Computed values

According to LAK on r²SCAN geometries, InGaZnO4 (R3m) with Re on 11.1% of the Zn sites (1.4×10²¹ cm⁻³) (crystal with Ga and Zn in separate layers, periodic array of neutral dopants, at the undoped r2SCAN lattice, site symmetry 1, no spin-orbit coupling) (remark: not checked against measurements; another form is close in energy, and other methods may prefer it) has a minority-channel Re d-level centroid in the conduction band, E − E_VBM of 4.70 eV, a bottom of the minority-spin Re d level in the conduction band above the valence band edge of 4.20 eV, an upper edge of the minority-spin Re d resonance in the conduction band relative to the VBM of 5.27 eV, a fractional occupation of the conduction-band Re d level in the minority spin channel of 0.0 % and a Re-projected weight of the minority-spin Re d level within the conduction band of 65 %. At the TASK on r²SCAN geometries level, In₂O₃ in the Ia-3 structure with 3.12% substitution of In by Re (9.5×10²⁰ cm⁻³) (periodic array of neutral dopants, site beside 6 O, at the undoped r2SCAN lattice, site symmetry -3, no spin-orbit coupling) (remark: not checked against measurements) shows a minority-channel Re d-level centroid in the conduction band, E − E_VBM of 4.77 eV, a bottom of the minority-spin Re d level in the conduction band above the valence band edge of 4.61 eV, an upper edge of the minority-spin Re d resonance in the conduction band relative to the VBM of 5.00 eV, a fractional occupation of the conduction-band Re d level in the minority spin channel of 0.0 % and a Re-projected weight of the minority-spin Re d level within the conduction band of 62 %.